We ran r²SCAN+SOC on Zr4CoZn in P4/mcc and found that its MAE density is -0.35 MJ/m³ and its magnetocrystalline anisotropy energy is -0.25 meV per magnetic atom.
We ran r²SCAN+SOC on YFeGe2 in Pnma and found that its MAE density is 0.25 MJ/m³ and its magnetocrystalline anisotropy energy is 0.11 meV per magnetic atom.
When Sr3Cu2Fe2O5S2 in I4/mmm is calculated with r²SCAN+SOC, the MAE density is -0.29 MJ/m³ and the magnetocrystalline anisotropy energy is -0.18 meV per magnetic atom.
We ran r²SCAN+SOC on Pd4Cu in I4/mmm and found that its MAE density is -0.18 MJ/m³ and its magnetocrystalline anisotropy energy is -0.020 meV per magnetic atom.
We ran r²SCAN+SOC on HfFePt2 in P4/mmm and found that its MAE density is 1.03 MJ/m³, its magnetocrystalline anisotropy energy is 0.40 meV per magnetic atom, its μ₀H_a is 6.5 T, its hardness parameter κ is 2.88 and its theoretical maximum energy product is 31 kJ/m³.
When Ce2Fe17N3 in R-3m is calculated with r²SCAN+SOC, the MAE density is 0.24 MJ/m³ and the magnetocrystalline anisotropy energy is 0.022 meV per magnetic atom.
When CrNi12Ge3 in P4/mmm is calculated with r²SCAN+SOC, the MAE density is -0.057 MJ/m³ and the magnetocrystalline anisotropy energy is -0.063 meV per magnetic atom.
We ran r²SCAN+SOC on V4GaGeN2 in P-6m2 and found that its MAE density is -0.023 MJ/m³ and its magnetocrystalline anisotropy energy is -0.0033 meV per magnetic atom.
When Mn6Si5 in Ibam is calculated with r²SCAN+SOC, the MAE density is 0.29 MJ/m³, the magnetocrystalline anisotropy energy is 0.041 meV per magnetic atom, the μ₀H_a is 0.56 T, the hardness parameter κ is 0.47 and the theoretical maximum energy product is 327 kJ/m³.
We ran r²SCAN+SOC on CoCuSb2 in P-3m1 and found that its MAE density is -0.10 MJ/m³ and its magnetocrystalline anisotropy energy is -0.046 meV per magnetic atom.
We ran r²SCAN+SOC on CrMn2GeN in P-4m2 and found that its MAE density is -0.23 MJ/m³ and its magnetocrystalline anisotropy energy is -0.031 meV per magnetic atom.
When C6H12Cl2MnN4O2 in P21/c is calculated with r²SCAN+SOC, the MAE density is 0.0041 MJ/m³ and the magnetocrystalline anisotropy energy is 0.0072 meV per magnetic atom.
When CrRuAs in Pnma is calculated with r²SCAN+SOC, the MAE density is 0.46 MJ/m³ and the magnetocrystalline anisotropy energy is 0.13 meV per magnetic atom.
We ran r²SCAN+SOC on Li2MnBr4 in Cmmm and found that its MAE density is 0.029 MJ/m³ and its magnetocrystalline anisotropy energy is 0.030 meV per magnetic atom.
We ran r²SCAN+SOC on NbFe9Al2 in P4/mmm and found that its MAE density is -0.37 MJ/m³ and its magnetocrystalline anisotropy energy is -0.038 meV per magnetic atom.
We ran r²SCAN+SOC on tetragonal GdNbO4 and found that its MAE density is 0.019 MJ/m³ and its magnetocrystalline anisotropy energy is 0.0093 meV per magnetic atom.
We ran r²SCAN+SOC on FePt2 in P-62m and found that its MAE density is -2.20 MJ/m³ and its magnetocrystalline anisotropy energy is -0.60 meV per magnetic atom.
When HfCo6Si4 in P-6m2 is calculated with r²SCAN+SOC, the MAE density is -0.094 MJ/m³ and the magnetocrystalline anisotropy energy is -0.025 meV per magnetic atom.
When Sc2TiCo2 in C2/c is calculated with r²SCAN+SOC, the MAE density is 0.017 MJ/m³ and the magnetocrystalline anisotropy energy is 0.0044 meV per magnetic atom.
When CoNi2Cu2 in P-3m1 is calculated with r²SCAN+SOC, the MAE density is 0.48 MJ/m³, the magnetocrystalline anisotropy energy is 0.055 meV per magnetic atom, the μ₀H_a is 1.8 T, the hardness parameter κ is 1.14 and the theoretical maximum energy product is 92 kJ/m³.
When Fe3Pd2 in P4/mmm is calculated with r²SCAN+SOC, the MAE density is 0.82 MJ/m³, the magnetocrystalline anisotropy energy is 0.11 meV per magnetic atom, the μ₀H_a is 1.2 T, the hardness parameter κ is 0.59 and the theoretical maximum energy product is 579 kJ/m³.
We ran r²SCAN+SOC on Fe3Rh4In in P4/mmm and found that its MAE density is 0.23 MJ/m³, its magnetocrystalline anisotropy energy is 0.055 meV per magnetic atom, its μ₀H_a is 0.42 T, its hardness parameter κ is 0.39 and its theoretical maximum energy product is 322 kJ/m³.
When Hf3Co2Au in P4/mmm is calculated with r²SCAN+SOC, the MAE density is 1.20 MJ/m³ and the magnetocrystalline anisotropy energy is 0.38 meV per magnetic atom.
When ordered W0.5Mo0.5Co3 in Pmm2 is calculated with r²SCAN+SOC, the MAE density is 0.37 MJ/m³ and the magnetocrystalline anisotropy energy is 0.036 meV per magnetic atom.
When Zr5Mn4Rh in P4/mmm is calculated with r²SCAN+SOC, the MAE density is 0.44 MJ/m³ and the magnetocrystalline anisotropy energy is 0.13 meV per magnetic atom.
We ran r²SCAN+SOC on MnPt3 in P6_3/mmc and found that its MAE density is 1.39 MJ/m³, its magnetocrystalline anisotropy energy is 0.52 meV per magnetic atom, its μ₀H_a is 4.2 T, its hardness parameter κ is 1.58 and its theoretical maximum energy product is 139 kJ/m³.
When Ti5VAu2 in P-4m2 is calculated with r²SCAN+SOC, the MAE density is 0.21 MJ/m³ and the magnetocrystalline anisotropy energy is 0.17 meV per magnetic atom.
We ran r²SCAN+SOC on TaMnRuPt in Pmmm and found that its MAE density is 0.39 MJ/m³ and its magnetocrystalline anisotropy energy is 0.14 meV per magnetic atom.
When V2Mn in I4/mmm is calculated with r²SCAN+SOC, the MAE density is -0.0008 MJ/m³ and the magnetocrystalline anisotropy energy is -0.0001 meV per magnetic atom.
We ran r²SCAN+SOC on Sc2CoNi2 in Immm and found that its MAE density is 0.025 MJ/m³ and its magnetocrystalline anisotropy energy is 0.012 meV per magnetic atom.
When CrN in Cmcm is calculated with r²SCAN+SOC, the MAE density is 0.064 MJ/m³ and the magnetocrystalline anisotropy energy is 0.0071 meV per magnetic atom.
We ran r²SCAN+SOC on CdI2-type VI2 and found that its MAE density is 0.019 MJ/m³ and its magnetocrystalline anisotropy energy is 0.012 meV per magnetic atom.